Within DFT (r2SCAN), monoclinic SrP<sub>3</sub> (C2/m, monoclinic) is found to have a calculated density of 3.36 g/cm3, a formation energy with respect to competing phases of -30 meV/atom and a DOS at the Fermi level of 0.01 per eV per atom.

RuGaAl (Fdd2) was studied in DFT (r2SCAN), where its calculated density equals 7.93 g/cm3, its formation energy with respect to competing phases equals -15 meV/atom and its cohesive energy equals 4.86 eV/atom.

orthorhombic ZnGe<sub>2</sub>B<sub>12</sub> (Pnma, orthorhombic) was studied in r2SCAN+rVV10, where its calculated density equals 3.95 g/cm3, its formation energy with respect to competing phases equals 19 meV/atom and its cohesive energy equals 5.69 eV/atom.

Li2CuVSe4 (P-42m) was studied in DFT (r2SCAN), where its calculated density equals 3.50 g/cm3, its formation energy with respect to competing phases equals 9 meV/atom and its cohesive energy equals 3.66 eV/atom.

Within r2SCAN+rVV10, tetragonal Al<sub>2</sub>SrTe<sub>4</sub> (I422, tetragonal) is found to have a calculated density of 4.68 g/cm3, a formation energy with respect to competing phases of 14 meV/atom and a cohesive energy of 3.76 eV/atom.

TaOCl3 (P21/m) was studied in r2SCAN+rVV10, where its calculated density equals 4.07 g/cm3 and its cohesive energy equals 5.05 eV/atom.

Within r2SCAN+rVV10, cubic BiTl (Pm-3m, cubic) is found to have a calculated density of 11.44 g/cm3, a formation energy with respect to competing phases of 126 meV/atom, a cohesive energy of 2.35 eV/atom and a DOS at the Fermi level of 0.56 per eV per atom.

orthorhombic phosphorus(III) fluoride (Pnma, orthorhombic) was studied in r2SCAN+rVV10, where its calculated density equals 2.22 g/cm3, its formation energy with respect to competing phases equals 46 meV/atom and its cohesive energy equals 4.05 eV/atom.

Hf2TiPt3Zn3 (Cmcm) was studied in DFT-PBEsol, where its calculated density equals 13.48 g/cm3, its formation energy with respect to competing phases equals 11 meV/atom and its DOS at the Fermi level equals 0.48 per eV per atom.

Within r2SCAN+rVV10, cubic AgBa<sub>2</sub>P (Fm-3m, cubic) is found to have a calculated density of 5.64 g/cm3 and a cohesive energy of 3.58 eV/atom.

orthorhombic IrRhMgS<sub>4</sub> (Imma, orthorhombic) was studied in DFT (r2SCAN), where its calculated density equals 5.72 g/cm3, its formation energy with respect to competing phases equals 37 meV/atom and its cohesive energy equals 4.58 eV/atom.

Within DFT (r2SCAN), GaP (Cm) is found to have a calculated density of 3.98 g/cm3, a formation energy with respect to competing phases of 153 meV/atom and a cohesive energy of 3.48 eV/atom. Experimentally, GaP (F-43m) has a density of 4.14 g/cm³ and a cohesive energy of 3.56 eV per atom.

Within DFT (r2SCAN), cubic Al<sub>2</sub>BeS<sub>4</sub> (Fd-3m, cubic) is found to have a calculated density of 2.76 g/cm3, a formation energy with respect to competing phases of 22 meV/atom and a cohesive energy of 4.48 eV/atom.

Within DFT (r2SCAN), LiSc3C (Pm-3m) is found to have a calculated density of 2.64 g/cm3, a formation energy with respect to competing phases of 117 meV/atom and a DOS at the Fermi level of 1.14 per eV per atom.

Within r2SCAN+rVV10, cubic PdSb<sub>4</sub>O<sub>6</sub> (Fd-3m, cubic) is found to have a calculated density of 6.66 g/cm3 and a cohesive energy of 4.29 eV/atom.

CdI2-type hafnium(IV) sulfide was studied in vdW-DF-cx, where its calculated density equals 6.18 g/cm3 and its formation energy with respect to competing phases equals -61 meV/atom. Measurements on HfS2 (P-3m1) find a density of 6.03 g/cm³ (hexagonal, theoretical density).

tetragonal RhOs<sub>3</sub>SrB<sub>4</sub> (I-4, tetragonal) was studied in DFT (r2SCAN), where its calculated density equals 12.28 g/cm3, its formation energy with respect to competing phases equals 174 meV/atom, its cohesive energy equals 6.44 eV/atom and its DOS at the Fermi level equals 0.62 per eV per atom.

Within r2SCAN+U, monoclinic CrMnCsF<sub>7</sub> (C2, monoclinic) is found to have a calculated density of 4.12 g/cm3 and a formation energy with respect to competing phases of 21 meV/atom.

Within DFT (r2SCAN), orthorhombic PdSiSe (Pca2<sub>1</sub>, orthorhombic) is found to have a calculated density of 6.61 g/cm3, a formation energy with respect to competing phases of 137 meV/atom and a cohesive energy of 4.23 eV/atom.

tetragonal Sn<sub>2</sub>Y<sub>5</sub>Te<sub>5</sub> (I4/mmm, tetragonal) was studied in DFT (r2SCAN), where its calculated density equals 6.12 g/cm3, its formation energy with respect to competing phases equals 52 meV/atom, its cohesive energy equals 4.58 eV/atom and its DOS at the Fermi level equals 0.31 per eV per atom.

Within DFT (r2SCAN), rhombohedral Sc<sub>2</sub>B<sub>2</sub>C (R-3m, rhombohedral) is found to have a calculated density of 3.64 g/cm3, a formation energy with respect to competing phases of 112 meV/atom, a cohesive energy of 6.29 eV/atom and a DOS at the Fermi level of 0.21 per eV per atom.

orthorhombic Cu<sub>2</sub>Si<sub>3</sub>B<sub>2</sub>S<sub>10</sub> (C222, orthorhombic) was studied in DFT (r2SCAN), where its calculated density equals 3.07 g/cm3, its formation energy with respect to competing phases equals 61 meV/atom and its cohesive energy equals 4.30 eV/atom.

Li2Si2O5 (Aem2) was studied in DFT (r2SCAN), where its calculated density equals 2.40 g/cm3, its formation energy with respect to competing phases equals -2 meV/atom and its cohesive energy equals 5.80 eV/atom. In the lab, Li2Si2O5 (phase not stated) shows a density of 2.45 g/cm³ (single crystal).

full-Heusler VFe<sub>2</sub>Ge was studied in DFT (r2SCAN), where its calculated density equals 8.22 g/cm3, its formation energy with respect to competing phases equals 62 meV/atom, its cohesive energy equals 4.61 eV/atom and its DOS at the Fermi level equals 0.34 per eV per atom.